First-principles data

When the initial uptake of HfCl4 with no inhibitor on TiN(111) with a monolayer of O occupying the next N sites and an H:O ratio of 1:3 in that layer, versus amorphous SiO$_2$ with 4.1 OH per nm² (10 Pa precursor partial pressure) is calculated with transition-state theory on r2SCAN+rVV10 (no better than guessing on published processes) (remark: this method missed its lab check on sticking probabilities; first steps on ideal surfaces, not a film's selectivity; one patch of a glass that a learned potential made; the slab has a lower form; this approach missed its lab check on selectivity; uptake on oxidised TiN may be too high), the log10 of the uptake rate on oxidised TiN over that on SiO2 (150 °C) is 0.0, the log10 of the uptake rate on oxidised TiN over that on SiO2 (250 °C) is 0.0 and the log10 of the uptake rate on oxidised TiN over that on SiO2 (350 °C) is 0.0.